DFT results

| formula | system | method | remark | result |
|---|---|---|---|---|
| H-covered 2×2 AlN(0001) with adsorbed N adatoms | reaction H* → H(g) (desorption of a radical) at a surface N adatom, cell cross-section 1.00 nm² parallel to the surface | r2SCAN+rVV10 | not checked against measurements | desorption energy 5.09 eV |
| homogeneous gas reaction in which MoI$_4$ and BH$_3$ swap ligands to yield MoHI$_3$ and BH$_2$I | - | collision-limit rate theory on r2SCAN-D4//ωB97X-D3(BJ) | not checked against measurements; no saddle was found, and the real rate may be far lower | log10 of an upper bound on the rate constant in cm³ molecule⁻¹ s⁻¹ (100 °C, high-pressure limit) -15.3; log10 of an upper bound on the rate constant in cm³ molecule⁻¹ s⁻¹ (200 °C, high-pressure limit) -13.5; log10 of an upper bound on the rate constant in cm³ molecule⁻¹ s⁻¹ (300 °C, high-pressure limit) -12.3; log10 of an upper bound on the rate constant in cm³ molecule⁻¹ s⁻¹ (400 °C, high-pressure limit) -11.5 |
| gas-phase dissociation SeH(OEt) → SeH + OEt | - | CCSD(T)//ωB97X-D3(BJ) | not checked against measurements; a structure keeps a stray imaginary mode | bond dissociation energy at 0 K 2.20 eV |
| H-free a-SiO_xC_y with 9 at.% C (cell composition Si$_{42}$C$_{10}$O$_{64}$) | one triplet O2 molecule, bottleneck in one amorphous cell, ringed by 6 Si, 1 C and 5 O atoms, centred 1.7 Å from the closest atom of the unperturbed matrix, shortest contact d(O–O) = 2.31 Å | r2SCAN+rVV10 | not checked against measurements; the glass is a bond-switching model; the search can miss sites where the gas takes an electron or reacts | barrier to permeation (highest point of the easiest path through the glass, relative to the free gas) 2.12 eV; barrier to diffusion (highest point of the easiest path through the glass, relative to the lowest site) 2.45 eV; zero-point correction to the barrier to permeation 0.07 eV |